GGA-PBE gives the (1 1 0) face of rutile titanium dioxide (space group P4₂/mnm, tetragonal) (6.4 Å film) a CBM depth below vacuum of 5.14 eV. Experimentally, TiO2 (rutile, P42/mnm) has an electron affinity of 3.9 eV (approximate).
PET-OMAD-S+D3(BJ) (machine-learned potential) gives orthorhombic cesium lead bromide an E_form of -1.54 eV/atom.
GGA-PBEsol predicts that the (1 1 0) face of rock-salt barium sulfide (6.7 Å film) has a calculated lowest direct bandgap of 1.116 eV. Experiment gives bulk BaS (NaCl structure, Fm-3m) a smallest direct gap of 3.94 eV (2 K, at X).
PET-OMat-S (machine-learned potential) gives the (11-20) surface of VTiCN (space group R3m) (7.3 Å film) a surface energy of 2.56 J/m^2.